Simulation summary

DFT-r2SCAN run on (110) δ-titanium dihydride surface, 4.7 Å film finished: N(E) within ~0.2 eV of E_F = 0.516 states/eV per atom
RPBE run on Sr2HfNbO6 [P21/c] (remark: doubtful: it includes the strain energy of another functional's geometry) finished: heat of formation = -2.8 eV atom⁻¹
DFT-PBEsol run on NaSbSeTe [R3m] finished: Hill-averaged shear modulus G_H = 19.53 GPa, isotropic Young's modulus in the Voigt–Reuss–Hill (VRH) scheme = 49.37 GPa, C11 = 71.49 GPa, C12 = 21.58 GPa, C13 = 22.00 GPa
DFT-PBEsol run on germanium monotelluride [Cm, no. 8], indium on the germanium site, under -1.5% of biaxial strain in the (11-20) plane, 1 in 16 finished: substitution energy = -0.1 eV